First-principles data

r2SCAN predicts that YMg2Ga (P4/mmm) has an electric field gradient V_zz at Y of 4.26 ×10²¹ V/m², a quadrupole asymmetry parameter for yttrium of 0.00, an electric field gradient V_zz at Mg of 0.96 ×10²¹ V/m², a quadrupole asymmetry parameter for magnesium of 0.48, a Mg quadrupolar coupling magnitude of 4.64 MHz and a highest NQR transition frequency for Mg of 1.33 MHz.

r2SCAN predicts that Eu1 Ga1 Pt1 (Pnma, No. 62) has a density of states at the Fermi energy of 0.98 per eV per atom.

r2SCAN gives Cu3 Ga4 Hf2 (Cmce, No. 64) a formation energy of -0.36 eV per atom.

r2SCAN gives Ga1 Ni5 Sb1 (P4/mmm, No. 123) a C11 of 216 GPa, a C12 of 120 GPa, a C13 of 159 GPa, a C33 of 233 GPa, a C44 of 102 GPa and a C66 of 88.4 GPa.

r2SCAN predicts that Ni1 Se4 Sn1 (Imma, No. 74) has a real dielectric function ε_1(633 nm) of 3.2 and an imaginary part of the dielectric constant at a wavelength of 633 nm of 9.9.

r2SCAN predicts that Ca2Pd3PtAs4 (P-4m2) has a plasma frequency of 4.16 eV, a Fermi velocity v_F (rms) of 5.73 ×10⁵ m/s, a ρ_0λ product of 17.6 ×10⁻¹⁶ Ω m², a plasma frequency along the direction where it is lowest of 3.14 eV, a maximum plasma frequency of 4.58 eV and a resistivity–mean free path product along the best axis of 14.3 ×10⁻¹⁶ Ω m².

r2SCAN+rVV10 shifted to the HSE06 gap gives H1 S4 Tl1 (P-1, No. 2) a refractive index in the long-wavelength limit of 2.32, an ε_inf of 5.40, a refractive index n (λ = 589 nm) of 2.50, a birefringence in the long-wavelength limit of 0.345, a birefringence at 589 nm of 0.493 and an energy at which direct absorption first reaches 1 per micrometre of 2.72 eV.

r2SCAN gives ordered ScTe0.5Se0.5 (P-6m2, No. 187) an electric field gradient V_zz at Sc of -2.88 ×10²¹ V/m², a quadrupole asymmetry parameter for scandium of 0.00, a Sc quadrupolar coupling magnitude of 15.3 MHz, a highest NQR transition frequency for Sc of 3.28 MHz, an electric field gradient V_zz at Te of 6.56 ×10²¹ V/m² and a quadrupole asymmetry parameter for tellurium of 0.00.